Computed values

Q: What does r2SCAN give for Sc4HfAl5 (P4/mmm) (remark: metallic, and in good metals electrons carry most of the heat)?
A: The bulk over shear modulus is 1.67, the longitudinal sound speed is 6.09 km/s, the transverse sound speed is 3.52 km/s, the mean sound speed is 3.90 km/s, the Debye temperature is 434 K and the minimum lattice thermal conductivity is 1.0 W/(m K).

Task: estimate the r2SCAN result for TaVSi4 (P2) (remark: metallic, and in good metals electrons carry most of the heat).
Answer: bulk over shear modulus 1.22, longitudinal sound speed 7.52 km/s, transverse sound speed 4.71 km/s, mean sound speed 5.19 km/s, Debye temperature 648 K and minimum lattice thermal conductivity 1.7 W/(m K)

Q: What does r2SCAN give for Ti5VC3 (Cmmm) (remark: metallic, and in good metals electrons carry most of the heat)?
A: The bulk over shear modulus is 1.68, the longitudinal sound speed is 8.71 km/s, the transverse sound speed is 5.02 km/s, the mean sound speed is 5.57 km/s, the Debye temperature is 710 K and the minimum lattice thermal conductivity is 1.9 W/(m K).

Task: estimate the r2SCAN result for CrN (P63/mmc).
Answer: bulk over shear modulus 1.40, longitudinal sound speed 8.93 km/s, transverse sound speed 5.40 km/s, mean sound speed 5.97 km/s, Debye temperature 862 K and minimum lattice thermal conductivity 2.6 W/(m K)

Task: estimate the r2SCAN+rVV10 result for BaTm2Te4 (Pnma).
Answer: bulk over shear modulus 1.86, longitudinal sound speed 3.41 km/s, transverse sound speed 1.91 km/s, mean sound speed 2.12 km/s, Debye temperature 195 K and minimum lattice thermal conductivity 0.38 W/(m K)

Task: estimate the r2SCAN result for LaIr5 (P6/mmm) (remark: metallic, and in good metals electrons carry most of the heat).
Answer: bulk over shear modulus 2.80, longitudinal sound speed 4.55 km/s, transverse sound speed 2.24 km/s, mean sound speed 2.51 km/s, Debye temperature 286 K and minimum lattice thermal conductivity 0.74 W/(m K)

Q: What does r2SCAN+U+rVV10 give for FeNF2 (C2/m)?
A: The bulk over shear modulus is 2.11, the longitudinal sound speed is 3.32 km/s, the transverse sound speed is 1.79 km/s, the mean sound speed is 2.00 km/s, the Debye temperature is 236 K and the minimum lattice thermal conductivity is 0.60 W/(m K).

Task: estimate the r2SCAN+rVV10 result for C8H4ClN2OTl (P2_1/c).
Answer: bulk over shear modulus 2.27, longitudinal sound speed 2.71 km/s, transverse sound speed 1.43 km/s, mean sound speed 1.60 km/s, Debye temperature 206 K and minimum lattice thermal conductivity 0.58 W/(m K)